First-principles data

intermetallic BaSrPtZn (11-20) surface (R3m), 6.7 Å film by DFT (LDA) -> vacuum work function 2.93 eV
nickel cobalt selenide NiCo2Se4 (C2/m), (010) face, 3.5 Å film by DFT (PBEsol) -> vacuum work function 4.71 eV
intermetallic YbNiAl (10-10) surface (P-62m), 11.4 Å film by r2SCAN+rVV10 -> vacuum work function 2.99 eV
intermetallic CaRhZn (010) surface (Pnma), 8.7 Å film by DFT (PBEsol) -> vacuum work function 3.48 eV
intermetallic Ta3WMn2 (101) surface (P4/mmm), 11.7 Å film by r2SCAN+rVV10 -> vacuum work function 4.14 eV
potassium rhodium phosphide KRh2P2 (I4/mmm), (101) face, 7.4 Å film by hybrid DFT (HSE06) -> vacuum work function 4.50 eV
intermetallic PdIn4 (101) surface (P4/nbm), 8.5 Å film by DFT (LDA) -> vacuum work function 4.40 eV
hafnium chromium nitride HfCrN (P4/nmm), (100) face, 9.3 Å film by DFT (PBEsol) (remark: doubtful) -> vacuum work function 3.80 eV
HfZrCS (R3m), (11-20) surface, 8.4 Å film by HISS -> vacuum work function 3.41 eV
intermetallic Ag4Cu (110) surface (P4/nmm), 8.1 Å film by r2SCAN+D3(BJ) -> vacuum work function 4.27 eV
intermetallic MnAu2Sn6 (110) surface (Immm), 11.1 Å film by hybrid DFT (HSE06) -> vacuum work function 4.30 eV
calcium manganese germanide CaMn4Ge6 (I-42m), (001) face, 13.1 Å film by DFT (r2SCAN) (remark: doubtful) -> vacuum work function 4.70 eV
intermetallic AuCu (110) surface (Pm-3m), 6.5 Å film by r2SCAN+SOC (remark: doubtful) -> vacuum work function 4.98 eV
molybdenum gallium boride Mo2GaB (P6_3/mmc), (11-20) face, 6.2 Å film by DFT (PBEsol) -> vacuum work function 4.18 eV
intermetallic Au4AgSn, slab model of the (010) surface, about 13 Å thick (on the ordered crystal's own axes) by hybrid DFT (HSE06) -> vacuum work function 4.70 eV
TaNbCrRu (P4mm), (110) surface, 8.7 Å film by DFT (r2SCAN) (remark: doubtful: the cells may be in different spin or electronic states, so their differences needn't come from the stated change) -> vacuum work function 4.59 eV
intermetallic AgCu2Zn3 (110) surface (P4/mmm), 8.0 Å film by N12 -> vacuum work function 4.16 eV
intermetallic Pd2Cu2Sn (100) surface (C2/m), 12.6 Å film by hybrid DFT (HSE06) -> vacuum work function 4.42 eV
TaSn2SSe5 (Cm), freestanding sheet, 1 layer by rev-vdW-DF2 -> vacuum work function 5.52 eV
intermetallic TiCoAl (100) surface (I4mm), 8.5 Å film by BEEF-vdW -> vacuum work function 4.08 eV
lanthanum silver silicide La2AgSi (P2_1/m), (010) face, 4.4 Å film by DFT (r2SCAN) -> vacuum work function 2.57 eV
titanium vanadium carbide Ti3V2C5, slab model of the (010) surface, about 8 Å thick, with Ta for the outermost Ti by BLYP -> vacuum work function 3.20 eV
Nb4AlGeC2 (P-6m2), (11-20) surface, 4.7 Å film by hybrid DFT (HSE06) -> vacuum work function 3.89 eV
intermetallic HfTiPdCu (110) surface (P4mm), 4.5 Å film by hybrid DFT (HSE06) -> vacuum work function 3.91 eV
Sc4Pd2NiZn (R-3m), (11-20) surface, 4.6 Å film by HSE03 -> vacuum work function 3.36 eV
zirconium tantalum germanide Zr2Ta3Ge4 (P2_1/c), (010) face, 3.5 Å film by DFT (r2SCAN) -> vacuum work function 4.11 eV
Pd2In (Pnma), (100) surface, 5.6 Å film by DFT (PBEsol) -> vacuum work function 4.49 eV
hafnium titanium nitride Hf2TiN (Immm), (010) face, 4.1 Å film by hybrid DFT (HSE06) -> vacuum work function 3.21 eV
V4ZnC2S (11-20) surface (P-6m2), 4.5 Å film by DFT (LDA) -> vacuum work function 4.82 eV
Sb2SeTe2, neutral vacant Sb site (next to 2 Se and 4 Te) in a sheet, 20-atom cell by DFT (LDA) (remark: doubtful) -> vacuum work function 5.14 eV
intermetallic WPt3Ni (010) surface (C2/c), 13.7 Å film by hybrid DFT (HSE06) -> vacuum work function 5.26 eV
intermetallic RuPdZnGa (110) surface (F-43m), 6.4 Å film by hybrid DFT (HSE06) -> vacuum work function 4.75 eV